Relaxed structures from a DFT study of an O vacancy near the interface of HfO2/SiO2 on Si(110)

They can include metastable forms and reference structures, such as a clean host or a free molecule. Learned potentials proposed many of the starting structures, and made any amorphous part.

A reaction's end (H5Hf34O129Si122, charge +1), relaxed in r2SCAN:
290
Lattice="10.8885 0 0 0 11.549 0 -0.6497 0.8591 35.8661" pbc="T T T"
Si 2.415 5.83 0.171
Si 6.711 7.931 0.244
Si 6.775 3.91 0.288
Si 8.024 5.96 0.263
Si 1.18 7.874 0.343
Si 7.913 9.99 0.292
Si 2.588 2.1 0.435
Si 2.558 9.813 0.351
Si 6.513 0.333 0.472
Si 8.129 2.001 0.48
Si 1.116 3.913 0.505
Si 1.249 0.179 0.581
Si 3.943 5.928 2.072
Si 5.371 4.027 2.23
Si 5.33 7.864 2.184
Si 9.329 9.826 2.24
Si 3.936 2.147 2.344
Si 9.332 5.941 2.265
Si 10.713 7.882 2.287
Si 3.933 9.763 2.265
Si 10.757 0.15 2.446
Si 5.208 0.185 2.369
Si 9.427 2.076 2.406
Si 10.703 4.024 2.419
Si 2.599 5.956 4.104
Si 6.65 0.163 4.228
Si 2.553 2.131 4.248
Si 6.661 4.042 4.206
Si 8.017 5.96 4.209
Si 1.196 7.863 4.203
Si 6.635 7.86 4.162
Si 2.573 9.769 4.209
Si 8.002 9.783 4.193
Si 1.251 0.163 4.294
Si 7.991 2.096 4.256
Si 1.212 4.06 4.287
Si 5.286 0.178 6.138
Si 3.939 2.114 6.144
Si 5.29 4.04 6.121
Si 3.919 5.957 6.088
Si 9.37 5.962 6.138
Si 5.288 7.868 6.093
Si 10.749 7.87 6.147
Si 3.942 9.791 6.135
Si 9.368 9.789 6.131
Si 10.73 0.172 6.155
Si 9.376 2.109 6.175
Si 10.735 4.044 6.211
Si 7.997 5.966 8.043
Si 6.617 7.872 8.027
Si 1.234 11.725 8.029
Si 2.582 2.113 8.068
Si 8.007 2.114 8.102
Si 1.219 4.033 8.136
Si 6.644 4.035 8.053
Si 2.586 5.947 8.064
Si 1.235 7.885 8.064
Si 2.591 9.805 8.073
Si 7.983 9.792 8.056
Si 6.639 11.736 8.061
Si 9.419 5.984 9.912
Si 10.702 11.716 9.867
Si 3.901 2.125 10.021
Si 9.41 2.112 10.014
Si 5.317 4.016 10.002
Si 3.923 5.919 10.031
Si -0.132 7.906 9.973
Si 5.256 7.873 9.954
Si 3.919 9.815 10.04
Si 9.356 9.803 9.973
Si 5.278 11.741 9.982
Si -0.155 4.06 10.069
Si 2.372 2.162 11.85
Si 6.86 4.012 11.811
Si 8.096 5.987 11.809
Si 6.708 7.867 11.785
Si 1.127 11.725 11.752
Si 1.249 7.861 11.885
Si 8.039 9.813 11.942
Si 6.678 11.763 11.862
Si 8.12 2.051 11.986
Si 2.551 5.933 11.989
Si 2.526 9.838 11.978
Si 1.034 4.063 12.13
Si 5.373 4.09 13.535
Si 5.158 0.435 13.614
Si 3.83 2.334 13.603
Si 5.386 8 13.684
Si -0.122 11.71 13.706
Si 4.072 6 13.806
Si 9.288 5.995 13.818
Si -0.065 7.781 13.799
Si 9.5 9.687 13.843
Si 4.104 9.92 13.755
Si 9.234 1.897 14.121
Si 10.454 3.991 14.164
O 1.247 11.851 14.676
H 5.87 0.712 14.864
H 8.292 6.21 14.906
O 6.365 8.327 14.965
O 3.28 2.773 15.135
O 5.631 3.944 15.208
O 0.846 7.807 15.205
O 3.502 5.47 15.297
O 8.762 9.345 15.29
O 8.248 1.477 15.408
O 3.863 9.712 15.386
O 0.27 4.236 15.671
Si 4.102 4.025 15.845
Si 7.28 9.232 15.932
O 6.841 10.788 16.119
Si 1.253 11.542 16.25
O 0.427 10.159 16.409
Si 7.61 0.586 16.627
Si 0.928 8.629 16.586
Si 3.448 9.924 16.91
O 2.696 11.363 16.947
O 0.496 1.163 17.009
Si -0.115 4.514 17.205
O 2.422 8.691 17.213
O 4.044 3.923 17.44
O 9.423 5.408 17.365
O 7.2 8.496 17.357
O 6.527 1.421 17.529
O -0.047 8.024 17.7
O 8.78 11.653 17.65
O 1.079 5.259 18.019
O 10.416 3.184 18.051
O 4.536 9.942 18.113
Si 0.471 1.937 18.4
Si 8.65 5.767 18.716
O 7.058 5.886 18.652
O 1.932 2.32 19.014
Si 6.509 1.809 19.108
O 8.981 7.343 19.182
Hf 6.853 7.944 19.177
Hf 3.64 3.728 19.346
Si 10.481 8.016 19.251
O 7.308 3.17 19.351
Hf 9.117 11.147 19.502
O -0.114 1.024 19.646
Si 1.256 5.563 19.623
O 4.771 7.921 19.67
Si 4.221 9.498 19.661
O 4.998 2.068 19.754
O 2.845 5.605 19.864
O 7.704 9.63 19.903
O 7.25 0.62 19.98
O 0.585 6.998 20.015
O 10.374 9.459 19.984
O 9.003 4.995 20.1
O 2.719 9.808 20.124
O 0.59 4.38 20.498
O 5.02 4.78 20.506
Hf 6.999 4.561 20.728
O 5.207 10.139 20.771
O 6.691 6.727 21.019
Hf 1.605 1.486 21.068
O 2.988 2.976 21.146
Hf 4.475 6.644 21.395
O 9.029 11.31 21.548
Hf 6.902 10.774 21.608
O 3.171 12.046 21.782
Hf 10.095 4.664 21.931
Hf 4.588 2.115 21.962
O 3.083 7.978 22.026
O 0.718 11.223 22
O 6.388 3.068 22.069
O 9.534 7.468 22.092
Hf 2.48 10.013 22.13
Hf 9.983 9.449 22.237
O 8.074 5.035 22.539
O 7.784 9.233 22.628
O 5.652 12.028 22.642
O 9.434 2.875 22.69
O 1.007 2.185 22.832
O 3.386 5.586 22.793
Hf 7.724 7.14 22.805
O 0.938 8.8 22.947
O 0.502 5.57 23.01
O 5.593 7.414 23.105
Hf 10.134 0.891 23.227
Hf 1.774 7 23.449
O 3.753 2.896 23.728
Hf 7.575 2.916 23.751
O 3.772 10.044 23.76
O 8.225 0.977 23.906
O 9.796 10.51 23.909
O 5.972 4.698 24.444
Hf 4.006 4.839 24.512
Hf 4.862 8.507 24.605
O 6.269 10.152 24.649
Hf 4.95 11.697 24.575
Hf 1.892 2.319 24.733
O 6.048 1.885 24.83
O 8.326 6.744 24.752
O 3.316 7.141 24.843
O 0.176 1.177 25.023
O 3.107 0.795 25.271
O 2.072 4.295 25.268
O 0.671 6.835 25.374
Hf 8.262 10.579 25.39
O 7.959 3.534 25.649
Hf 7.142 5.468 25.996
O 5.856 7.108 26.002
O 9.68 9.244 26.012
Hf 9.775 7.365 26.116
O 8.85 12.067 26.493
O 3.891 5.431 26.645
O 4.494 9.258 26.602
O 5.216 11.817 26.654
Hf 6.472 2.352 26.755
Hf 1.734 5.692 26.789
O 1.595 2.081 26.91
Hf -0.132 12.102 27.049
O 7.357 9.885 27.091
O 4.41 2.569 27.227
O 8.555 6.17 27.329
Hf 3.228 0.825 27.401
O 6.244 4.283 27.403
O 1.736 10.863 27.386
Hf 4.447 7.373 27.451
O 0.123 4.697 27.564
O 2.428 7.558 27.604
Hf 5.712 10.237 27.913
O -0.157 7.45 27.997
Hf 1.106 9.057 28.243
Hf 4.396 4.234 28.371
O 6.819 1.598 28.534
O -0.457 1.792 28.488
O 2.449 4.568 28.471
O -0.516 10.478 28.46
Hf 1.005 3.086 28.713
Hf 9.744 5.718 28.97
O 4.92 6.092 29.02
O 5.309 8.543 28.954
O 4.301 11.525 29.077
O 2.598 1.855 29.331
O 8.229 4.648 29.734
Si 9.537 10.65 29.845
O 8.063 11.302 29.753
Si 7.324 1.168 29.99
O 0.181 4.427 30.115
O 1.752 8.996 30.051
O 4.711 3.297 30.272
O 9.265 9.179 30.351
Hf 4.124 1.263 30.561
Hf 5.354 7.243 30.628
O 8.334 2.218 30.655
O 9.719 6.745 30.668
O -0.384 11.476 30.848
O 6.012 0.954 30.934
O 7.214 7.589 31.028
Si 8.162 3.775 31.081
Si 8.782 7.922 31.219
O 3.995 8.432 31.395
O 0.415 2.376 31.522
Si 2.398 8.493 31.458
Si 0.042 3.961 31.675
Si 5.184 4.05 31.699
O 4.796 5.588 31.687
O 6.775 3.913 31.9
O 1.796 7.06 31.884
Si -0.16 0.948 32.057
O 9.386 4.115 32.114
H 3.444 11.628 32.363
O 1.12 4.672 32.642
O 1.983 9.555 32.612
O 4.393 3.022 32.737
O 8.977 8.354 32.766
O 9.37 1.082 32.905
O 1.07 11.971 32.974
Si 1.3 6.211 33.163
Si 2.296 10.991 33.222
O -0.172 6.64 33.629
Si 9.593 7.69 34.084
Si 4.356 3.004 34.398
O 2.29 6.424 34.446
Si 9.02 1.073 34.483
O 2.747 10.894 34.754
O 8.171 11.279 34.827
O 5.047 1.631 34.928
O 8.255 2.437 34.923
O 2.814 3.009 34.879
O 5.136 4.352 34.864
O 8.456 6.875 34.886
H 5.145 8.758 34.928
O -0.593 8.843 34.982
O -0.435 1.049 35.185
H -0.473 4.613 35.224

A reaction's end (H5Hf34O129Si122, charge +1), relaxed in r2SCAN:
290
Lattice="10.8885 0 0 0 11.549 0 -0.6497 0.8591 35.8661" pbc="T T T"
Si 2.414 5.876 0.166
Si 6.72 7.984 0.249
Si 2.597 9.906 0.197
Si 6.778 3.956 0.298
Si 8.019 6.008 0.262
Si 1.21 7.944 0.299
Si 7.931 10.038 0.32
Si 1.258 0.241 0.527
Si 6.527 0.379 0.494
Si 8.134 2.049 0.471
Si 2.605 2.152 0.458
Si 1.124 3.956 0.514
Si 3.952 5.97 2.063
Si 5.382 4.073 2.237
Si 9.351 5.992 2.249
Si 5.321 7.921 2.171
Si 3.913 9.818 2.192
Si 10.741 7.935 2.261
Si 9.34 9.863 2.256
Si 5.213 0.219 2.377
Si 10.778 0.18 2.413
Si 9.449 2.111 2.386
Si 3.957 2.19 2.358
Si 10.71 4.069 2.423
Si 2.608 5.994 4.097
Si 6.66 0.198 4.23
Si 8.007 2.129 4.239
Si 2.561 2.168 4.249
Si 6.681 4.083 4.202
Si 8.029 6.008 4.194
Si 1.209 7.904 4.189
Si 6.634 7.903 4.151
Si 2.584 9.81 4.17
Si 8.01 9.817 4.202
Si 1.26 0.198 4.275
Si 1.222 4.098 4.287
Si 5.295 0.21 6.137
Si 10.74 0.204 6.142
Si 3.949 2.148 6.143
Si 5.305 4.073 6.116
Si 3.93 5.989 6.081
Si 9.377 6 6.129
Si 5.295 7.902 6.087
Si 10.76 7.905 6.137
Si 3.949 9.825 6.109
Si 9.377 9.821 6.135
Si 9.384 2.14 6.165
Si 10.74 4.079 6.207
Si 1.241 0.204 8.019
Si 8.005 5.996 8.036
Si 6.623 7.901 8.023
Si 6.647 0.214 8.06
Si 2.589 2.142 8.065
Si 8.016 2.141 8.096
Si 1.224 4.061 8.133
Si 6.653 4.063 8.051
Si 2.595 5.974 8.059
Si 1.245 7.913 8.056
Si 2.6 9.833 8.056
Si 7.991 9.819 8.058
Si 9.426 6.008 9.907
Si -0.178 11.739 9.863
Si 3.907 2.148 10.019
Si 9.417 2.133 10.011
Si 5.325 4.038 10.001
Si 3.93 5.941 10.028
Si -0.123 7.929 9.968
Si 5.262 7.896 9.95
Si 3.925 9.838 10.029
Si 9.364 9.826 9.975
Si 5.284 11.764 9.98
Si -0.149 4.083 10.067
Si 2.377 2.18 11.848
Si 6.865 4.029 11.812
Si 8.101 6.005 11.805
Si 6.712 7.886 11.784
Si 1.133 11.742 11.752
Si 1.256 7.881 11.882
Si 8.045 9.831 11.943
Si 6.683 11.78 11.862
Si 8.126 2.067 11.986
Si 2.556 5.951 11.987
Si 2.537 9.857 11.974
Si 1.038 4.081 12.13
Si 5.379 4.105 13.538
Si 5.165 0.451 13.617
Si 3.836 2.349 13.602
Si 5.389 8.011 13.686
Si -0.116 11.715 13.708
Si 4.075 6.013 13.806
Si 9.294 6.005 13.814
Si -0.061 7.79 13.796
Si 9.502 9.694 13.848
Si 4.113 9.935 13.759
Si 9.239 1.902 14.126
Si 10.456 3.999 14.166
O 1.251 11.847 14.681
H 5.88 0.734 14.864
H 8.299 6.225 14.903
O 6.367 8.325 14.971
O 3.283 2.786 15.133
O 5.632 3.958 15.212
O 0.849 7.807 15.204
O 3.503 5.483 15.297
O 8.763 9.345 15.293
O 8.255 1.476 15.413
O 3.867 9.726 15.389
O 0.267 4.238 15.675
Si 4.102 4.037 15.847
Si 7.281 9.232 15.938
O 6.84 10.789 16.114
Si 1.251 11.536 16.255
O 0.426 10.152 16.413
Si 7.612 0.583 16.629
Si 0.93 8.623 16.588
Si 3.449 9.923 16.915
O 0.488 1.155 17.009
O 2.691 11.359 16.959
Si -0.122 4.507 17.21
O 2.427 8.685 17.209
O 4.039 3.929 17.442
O 9.415 5.4 17.369
O 7.199 8.501 17.366
O 6.529 1.415 17.532
O -0.04 8.014 17.704
O 8.776 11.641 17.655
O 1.071 5.246 18.029
O 10.406 3.174 18.051
O 4.535 9.935 18.122
Si 0.461 1.927 18.402
Si 8.644 5.758 18.721
O 7.051 5.878 18.656
O 1.922 2.312 19.015
Si 6.506 1.797 19.114
O 8.978 7.334 19.181
Hf 6.847 7.934 19.184
Hf 3.634 3.717 19.348
Si 10.479 8.004 19.254
O 7.306 3.156 19.361
Hf 9.109 11.129 19.507
O -0.123 1.011 19.648
Si 1.247 5.548 19.634
O 4.766 7.905 19.674
Si 4.219 9.483 19.668
O 4.992 2.056 19.753
O 2.835 5.589 19.876
O 7.701 9.613 19.921
O 7.241 0.604 19.986
O 0.576 6.984 20.024
O 10.37 9.444 19.989
O 8.995 4.987 20.105
O 2.716 9.789 20.13
O 0.578 4.366 20.509
O 5.013 4.769 20.508
Hf 6.991 4.549 20.733
O 5.207 10.12 20.78
O 6.684 6.719 21.028
Hf 1.598 1.47 21.068
O 2.981 2.961 21.147
Hf 4.469 6.629 21.406
Hf 6.898 10.762 21.625
O 9.025 11.292 21.55
O 3.161 12.027 21.783
Hf 10.083 4.658 21.941
Hf 4.578 2.097 21.963
O 3.074 7.958 22.035
O 0.709 11.205 21.999
O 6.375 3.053 22.072
O 9.521 7.45 22.103
Hf 2.468 9.995 22.134
Hf 9.976 9.433 22.248
O 8.058 5.021 22.54
O 5.633 12.009 22.646
O 9.423 2.869 22.702
O 7.784 9.224 22.657
O 0.998 2.167 22.83
O 3.386 5.569 22.81
Hf 7.713 7.12 22.822
O 0.495 5.557 23.021
O 0.929 8.779 22.954
O 5.584 7.394 23.118
Hf 10.122 0.878 23.22
Hf 1.769 6.981 23.462
O 3.745 2.869 23.735
Hf 7.559 2.894 23.756
O 3.752 10.017 23.768
O 8.2 0.949 23.875
O 9.802 10.506 23.915
O 5.968 4.658 24.456
Hf 4.001 4.809 24.526
Hf 4.848 8.488 24.62
O 6.241 10.132 24.645
Hf 4.917 11.677 24.577
Hf 1.877 2.298 24.737
O 6.038 1.848 24.84
O 8.319 6.683 24.76
O 3.303 7.118 24.87
O 0.146 1.179 25.02
O 3.076 0.763 25.27
O 2.065 4.274 25.276
O 0.671 6.82 25.39
Hf 8.232 10.558 25.367
O 7.953 3.494 25.658
Hf 7.132 5.422 26.016
O 5.854 7.071 26.004
O 9.621 9.194 25.977
Hf 9.761 7.325 26.121
O 8.809 12.058 26.474
O 4.49 9.22 26.617
O 3.887 5.399 26.657
O 5.175 11.772 26.657
Hf 6.465 2.3 26.763
Hf 1.743 5.678 26.797
O 1.578 2.052 26.904
Hf -0.171 12.094 27.035
O 7.337 9.883 27.077
O 4.388 2.531 27.215
O 8.547 6.134 27.346
Hf 3.209 0.786 27.415
O 6.239 4.221 27.419
O 1.693 10.827 27.378
Hf 4.45 7.335 27.456
O 0.127 4.691 27.569
O 2.423 7.546 27.665
Hf 5.706 10.216 27.934
O -0.174 7.45 28.004
Hf 1.08 9.051 28.261
Hf 4.387 4.164 28.395
O 10.318 10.464 28.424
O 6.733 1.508 28.543
O -0.489 1.791 28.466
O 2.445 4.541 28.48
Hf 1.007 3.049 28.7
O 5.348 8.489 28.947
Hf 9.747 5.675 28.974
O 4.953 6.032 29.001
O 4.228 11.435 29.09
O 2.568 1.806 29.32
O 8.241 4.598 29.73
O 7.959 11.217 29.749
Si 9.46 10.613 29.801
Si 7.232 1.097 30.009
O 0.174 4.353 30.125
O 1.701 9.076 30.117
O 4.653 3.238 30.295
O 9.252 9.118 30.276
Hf 4.026 1.139 30.618
O 8.265 2.152 30.633
Hf 5.398 7.169 30.599
O 9.761 6.702 30.676
O -0.494 11.474 30.796
O 5.935 0.883 30.964
O 7.249 7.51 31.034
Si 8.141 3.711 31.067
Si 8.81 7.883 31.196
O 3.996 8.346 31.328
Si 2.418 8.429 31.399
O 0.427 2.307 31.583
Si 0.03 3.888 31.684
Si 5.159 4.008 31.689
O 4.785 5.554 31.669
O 6.755 3.883 31.875
O 1.745 7.061 31.884
Si -0.212 0.876 32.05
O 9.368 4.032 32.105
O 1.094 4.647 32.643
O 9.018 8.375 32.724
O 2.166 9.493 32.721
O 4.384 3.041 32.776
O 9.315 1.061 32.889
O 0.946 11.741 32.942
Si 2.502 11.293 33.01
Si 1.253 6.183 33.157
O -0.213 6.61 33.627
H 2.348 9.046 33.566
Si 9.585 7.708 34.062
Si 4.36 3.044 34.421
O 2.262 6.49 34.412
Si 9.016 1.135 34.472
O 2.803 10.999 34.613
O 8.202 2.479 34.887
O 2.816 3.062 34.898
O 5.133 4.4 34.883
O 8.421 6.935 34.86
H 5.164 8.817 34.921
O -0.569 8.853 34.94
O 8.238 11.32 34.893
O 5.048 1.676 34.965
O -0.419 1.247 35.134
H -0.465 4.635 35.237

A reaction's end (H5Hf34O129Si122, charge +1), relaxed in HSE06:
290
Lattice="10.8885 0 0 0 11.549 0 -0.6497 0.8591 35.8661" pbc="T T T"
Si 2.411 5.832 0.199
Si 6.779 3.916 0.324
Si 8.024 5.965 0.297
Si 6.716 7.939 0.27
Si 7.914 10 0.316
Si 1.171 7.871 0.365
Si 2.552 9.81 0.368
Si 6.516 0.344 0.492
Si 8.134 2.006 0.506
Si 2.596 2.104 0.459
Si 1.121 3.913 0.536
Si 1.253 0.184 0.602
Si 3.943 5.931 2.092
Si 5.329 7.867 2.202
Si 5.368 4.029 2.254
Si 9.335 5.945 2.289
Si 10.708 7.887 2.306
Si 3.932 9.764 2.279
Si 9.329 9.832 2.259
Si 5.206 0.187 2.385
Si 3.938 2.149 2.369
Si 9.432 2.079 2.43
Si 10.703 4.028 2.443
Si 10.759 0.153 2.465
Si 2.599 5.959 4.116
Si 6.649 0.165 4.239
Si 6.661 4.045 4.221
Si 8.014 5.962 4.223
Si 1.196 7.865 4.215
Si 6.634 7.863 4.175
Si 2.573 9.77 4.22
Si 7.999 9.786 4.205
Si 1.253 0.164 4.31
Si 2.55 2.134 4.263
Si 7.989 2.098 4.271
Si 1.213 4.063 4.305
Si 5.283 0.179 6.142
Si 5.287 4.042 6.129
Si 3.919 5.958 6.095
Si 9.369 5.963 6.145
Si 5.286 7.869 6.101
Si 3.943 9.792 6.14
Si 9.367 9.79 6.137
Si 10.727 0.173 6.163
Si 3.939 2.115 6.153
Si 9.375 2.11 6.183
Si 10.732 4.045 6.221
Si 10.746 7.872 6.153
Si 7.993 5.966 8.043
Si 6.616 7.872 8.031
Si 1.234 11.726 8.029
Si 2.579 2.114 8.071
Si 8.004 2.115 8.105
Si 1.218 4.033 8.139
Si 6.642 4.035 8.055
Si 2.583 5.947 8.065
Si 1.234 7.885 8.063
Si 2.588 9.805 8.071
Si 7.98 9.792 8.055
Si 6.638 11.736 8.057
Si 9.42 5.983 9.903
Si 10.701 11.717 9.863
Si 3.898 2.124 10.018
Si 9.41 2.111 10.011
Si 5.311 4.015 9.997
Si 3.92 5.919 10.028
Si -0.134 7.905 9.966
Si 5.25 7.872 9.951
Si 3.915 9.813 10.032
Si 9.358 9.803 9.964
Si 5.271 11.74 9.968
Si -0.157 4.059 10.067
Si 1.126 11.727 11.747
Si 2.373 2.161 11.847
Si 6.858 4.011 11.793
Si 8.09 5.986 11.79
Si 6.707 7.867 11.776
Si 6.673 11.759 11.838
Si 1.246 7.858 11.874
Si 8.035 9.813 11.921
Si 8.109 2.047 11.971
Si 2.548 5.93 11.982
Si 2.519 9.835 11.963
Si 1.033 4.061 12.122
Si 5.378 4.093 13.52
Si 5.158 0.426 13.588
Si 3.844 2.336 13.592
Si 5.384 8.001 13.672
Si 4.098 9.916 13.73
Si -0.136 11.708 13.689
Si 4.076 5.998 13.79
Si 9.28 5.988 13.793
Si -0.081 7.776 13.778
Si 9.489 9.684 13.821
Si 9.221 1.894 14.101
Si 10.443 3.987 14.141
O 1.223 11.862 14.665
H 5.888 0.671 14.832
H 8.29 6.198 14.886
O 6.346 8.337 14.961
O 3.302 2.776 15.121
O 5.64 3.954 15.189
O 0.819 7.794 15.187
O 3.514 5.47 15.281
O 8.742 9.343 15.259
O 8.248 1.477 15.396
O 3.848 9.709 15.358
O 0.24 4.228 15.653
Si 4.117 4.029 15.831
Si 7.271 9.237 15.92
O 6.847 10.795 16.117
Si 1.245 11.532 16.231
O 0.422 10.149 16.371
Si 7.618 0.591 16.619
Si 0.914 8.621 16.559
Si 3.433 9.908 16.881
O 2.686 11.347 16.921
O 0.5 1.14 17.014
Si -0.135 4.501 17.187
O 2.409 8.677 17.177
O 7.195 8.502 17.344
O 4.053 3.924 17.423
O 9.401 5.386 17.358
O 6.54 1.427 17.523
O 8.785 11.66 17.642
O -0.054 8.034 17.685
O 10.418 3.168 18.03
O 1.053 5.253 17.997
O 4.512 9.923 18.09
Si 0.476 1.93 18.392
O 7.054 5.892 18.649
Si 8.644 5.761 18.709
O 1.932 2.318 19.006
Si 6.52 1.814 19.1
O 8.98 7.338 19.163
Hf 6.857 7.948 19.163
Si 10.479 8.013 19.235
O 7.307 3.177 19.347
Hf 3.646 3.727 19.329
Hf 9.122 11.148 19.489
O -0.107 1.024 19.64
Si 1.242 5.553 19.597
Si 4.22 9.5 19.645
O 5.011 2.069 19.747
O 4.776 7.928 19.667
O 2.829 5.586 19.83
O 7.712 9.634 19.888
O 7.265 0.627 19.968
O 0.581 6.991 19.99
O 10.371 9.45 19.972
O 8.994 4.997 20.094
O 2.73 9.81 20.129
O 0.575 4.383 20.484
O 5.012 4.789 20.501
Hf 6.991 4.566 20.721
O 5.222 10.154 20.728
O 6.687 6.733 21.013
Hf 1.609 1.479 21.059
O 2.996 2.962 21.124
Hf 4.48 6.653 21.395
O 9.032 11.305 21.535
Hf 6.908 10.775 21.586
O 3.169 12.045 21.79
Hf 10.091 4.666 21.925
Hf 4.591 2.111 21.952
O 3.089 7.983 22.031
O 0.718 11.22 21.991
O 6.386 3.074 22.069
O 9.534 7.476 22.1
Hf 2.48 10.013 22.132
Hf 9.984 9.452 22.23
O 8.073 5.043 22.521
O 7.78 9.235 22.61
O 5.656 12.024 22.636
O 9.434 2.886 22.707
O 1.006 2.176 22.82
O 3.387 5.593 22.783
Hf 7.724 7.141 22.798
O 0.941 8.8 22.938
O 0.502 5.573 22.993
O 5.595 7.408 23.102
Hf 10.135 0.891 23.231
Hf 1.774 6.997 23.44
O 3.753 2.901 23.714
Hf 7.57 2.906 23.752
O 3.774 10.039 23.763
O 8.227 0.978 23.899
O 9.796 10.512 23.901
O 5.969 4.694 24.451
Hf 4.005 4.847 24.504
Hf 4.864 8.501 24.605
Hf 4.95 11.689 24.569
Hf 1.899 2.32 24.719
O 8.32 6.73 24.747
O 6.264 10.144 24.651
O 6.051 1.873 24.838
O 3.319 7.124 24.837
O 0.191 1.177 25.016
O 3.113 0.803 25.265
O 2.086 4.293 25.263
O 0.677 6.823 25.367
Hf 8.264 10.569 25.39
O 7.945 3.528 25.651
Hf 7.137 5.462 25.994
O 5.854 7.103 26.001
O 9.655 9.217 25.995
Hf 9.778 7.345 26.106
O 8.882 12.045 26.478
O 3.895 5.428 26.649
O 4.491 9.244 26.595
O 5.197 11.808 26.649
Hf 6.463 2.352 26.76
Hf 1.745 5.693 26.785
O 1.603 2.081 26.902
Hf -0.116 12.101 27.047
O 7.349 9.906 27.095
O 4.42 2.562 27.256
O 8.565 6.158 27.32
Hf 3.227 0.826 27.395
O 6.243 4.279 27.408
O 1.734 10.857 27.385
Hf 4.446 7.368 27.452
O 0.132 4.706 27.568
O 2.428 7.553 27.602
Hf 5.699 10.236 27.905
O -0.156 7.453 27.986
Hf 1.107 9.052 28.253
Hf 4.401 4.24 28.381
O 6.842 1.572 28.521
O -0.441 1.797 28.477
O 2.454 4.568 28.465
O -0.499 10.483 28.486
Hf 1.011 3.093 28.703
O 5.3 8.543 28.949
Hf 9.746 5.719 28.971
O 4.921 6.097 29.024
O 4.293 11.522 29.068
O 2.601 1.857 29.327
O 8.237 4.648 29.735
O 8.088 11.304 29.78
Si 9.566 10.668 29.875
Si 7.333 1.163 29.988
O 0.181 4.42 30.119
O 1.766 8.976 30.053
O 4.703 3.3 30.292
O 9.318 9.207 30.414
Hf 4.127 1.262 30.547
Hf 5.364 7.255 30.628
O 8.326 2.223 30.657
O 9.701 6.759 30.654
O 6.011 0.948 30.913
O -0.361 11.51 30.866
O 7.218 7.642 31.012
Si 8.166 3.778 31.079
Si 8.787 7.939 31.232
O 3.999 8.425 31.402
Si 2.406 8.501 31.469
O 0.423 2.391 31.565
Si 0.044 3.972 31.683
Si 5.191 4.058 31.712
O 4.819 5.597 31.685
O 6.781 3.918 31.896
O 1.789 7.088 31.928
Si -0.151 0.965 32.09
O 9.386 4.123 32.111
H 3.454 11.662 32.399
O 1.117 4.694 32.644
O 2.005 9.59 32.596
O 4.408 3.051 32.769
O 8.963 8.323 32.791
O 9.377 1.086 32.934
O 1.077 11.984 33.003
Si 1.295 6.221 33.192
Si 2.304 11.008 33.24
O -0.178 6.629 33.666
Si 9.585 7.678 34.111
Si 4.367 3.023 34.425
Si 9.023 1.08 34.51
O 2.28 6.427 34.476
O 2.738 10.88 34.772
O 2.83 3.024 34.912
O 5.146 4.366 34.899
O 8.447 6.874 34.918
H 5.16 8.765 34.948
O 8.171 11.29 34.855
O 5.056 1.649 34.952
O 8.26 2.441 34.954
O -0.596 8.83 35.002
O -0.435 1.055 35.214
H -0.465 4.612 35.255
